Simulation summary

formula & space group & theory & ΔHf [eV/atom] \\
\hline
CoRu2Ni3Si6 & P4mm, no. 99 & r²SCAN & -0.42 \\